reaction H2O* + O* → 2 OH* on Al-terminated γ-TiAl(110); harmonic transition-state theory on rev-vdW-DF2 (remark: this method missed its lab check on barriers); log₁₀(k_1/s⁻¹), forward step, per site with θ = 1 for each adsorbed reactant, T = 200 °C: 11.1; log₁₀(k_1/s⁻¹), forward step, per site with θ = 1 for each adsorbed reactant, T = 300 °C: 11.2; log₁₀(k_1/s⁻¹), forward step, per site with θ = 1 for each adsorbed reactant, T = 400 °C: 11.4; log10 of the site-normalized backward rate constant in s⁻¹ at unit coverages, 300 °C: 13.1
*Ru(CH2CHCHCH2) + *O → *Ru(CH2CHCHCH) + *OH on Ru(10-15); harmonic transition-state theory on RPBE//rev-vdW-DF2; log₁₀(k_1/s⁻¹), forward step, per site with θ = 1 for each adsorbed reactant, T = 200 °C: -4.7; log₁₀(k_1/s⁻¹), forward step, per site with θ = 1 for each adsorbed reactant, T = 300 °C: -1.5; log₁₀(k_1/s⁻¹), forward step, per site with θ = 1 for each adsorbed reactant, T = 400 °C: 0.7; log10 of the site-normalized backward rate constant in s⁻¹ at unit coverages, 300 °C: -0.6
CH3CH2CHC(a) → CH2CH2CHC(a) + H(a) on the Rh(211) facet; harmonic transition-state theory on rev-vdW-DF2 (remark: this method missed its lab check on barriers); log₁₀ of the forward rate constant k_f (s⁻¹) at 200 °C: 7.4; log₁₀ of the forward rate constant k_f (s⁻¹) at 300 °C: 8.3; log₁₀ of the forward rate constant k_f (s⁻¹) at 400 °C: 8.8; log10 of the site-normalized backward rate constant in s⁻¹ at unit coverages, 300 °C: 7.2
the reaction Rh(Me-amd)(CO)2* → Rh(CH3NC(CH3)NCH2)(CO)2* + H* on Al/Rh-terminated RhAl(110), Me-amd: N,N'-dimethylacetamidinate; harmonic transition-state theory on rev-vdW-DF2 (remark: this method missed its lab check on barriers); log₁₀ of the forward rate constant k_f (s⁻¹) at 200 °C: 6.2; log₁₀ of the forward rate constant k_f (s⁻¹) at 300 °C: 7.6; log₁₀ of the forward rate constant k_f (s⁻¹) at 400 °C: 8.6; log10 of the site-normalized backward rate constant in s⁻¹ at unit coverages, 300 °C: 5.2; log10 of the fraction of gas-phase collisions with the surface that lead to reaction at 300 °C: 0.0